Simulation summary

[r2SCAN meta-GGA] Ca4YIn5 (space group P4/mmm), (110) surface, 8.0 Å thick film (remark: doubtful: the cells may differ in a second way, such as a distortion that only some of them made, so their differences needn't come from the stated change): E_vac − E_F = 3.61 eV
[r2SCAN+D3(BJ)] ordered In0.875Ga0.125Se, Va(In) (q = 0) center (site 3 of 3) in a sheet, relative to the pure elements, supercell of 32 atoms (remark: doubtful: it includes the strain energy of another functional's geometry): formation energy = 2.76 eV
[WC] Ta3TiC3Si (space group Cm), (010) surface, 7.6 Å thick film: E_vac − E_F = 3.53 eV
[vdW-DF2] Y6ZnSe5 (space group C2/m), (010) surface, 12.1 Å thick film: E_vac − E_F = 3.27 eV
[HSE06+D3(BJ)] HfSnPtSe6 (space group Cm), neutral Se vacancy (next to 1 Hf and 2 Sn), 27-atom cell: theoretical largest energy gap near the Fermi level = 1.038 eV, theoretical electronic gap between occupied and empty levels = 1.038 eV
[DFT (PBEsol)] Hf3ZrC2Sn2 (space group P3m1): minimum optical phonon frequency ω_min at the Γ point (imaginary modes negative) = 56.26 cm-1
[r2SCAN meta-GGA] MgCu2SiS3Se (space group Cm): theoretical E_g = 1.91 eV
[DFT (PBEsol)] MnFe2Co2 (space group P3m1), Al(Co) center (site 4 of 4), 6.25% Al doping (remark: doubtful): lattice constant a = 2.446 angstrom, unit-cell parameter c = 19.59 angstrom, average bond length at the dopant site (12 nearest neighbors) = 2.468 angstrom, per-atom volume change ΔV/V_0 = 1.603 %